Q: What does PET-MAD-S 1.6 (machine-learned potential) give for Ga2AlN2As in P3m1?
A: The formation energy is -0.49 eV/atom.

Q: What does MS2 give for Li2SiWO6 in R3?
A: The formation energy is -2.28 eV/atom.

Q: What does r2SCAN-L give for TaMoRuNi5 in Pmm2 (remark: doubtful: it includes the strain energy of another functional's geometry)?
A: The formation energy is -0.12 eV/atom.

Task: estimate the HSE06 result for Y2MnPt4As3 in P-4m2 (remark: doubtful: it includes the strain energy of another functional's geometry).
Answer: formation energy -1.00 eV/atom

Task: estimate the MS1 result for ZrRhAgSn in F-43m.
Answer: formation energy -0.53 eV/atom

Q: What does rev-vdW-DF2 give for BaSrSbCl in R3m?
A: The formation energy is -1.68 eV/atom.

Q: What does revTPSS give for Pb3SeTe2 in I4/mmm?
A: The formation energy is -0.43 eV/atom.

Task: estimate the r2SCAN+rVV10 result for Ru4Cu5Al3 in P3m1 (remark: doubtful: it includes the strain energy of another functional's geometry).
Answer: formation energy -0.12 eV/atom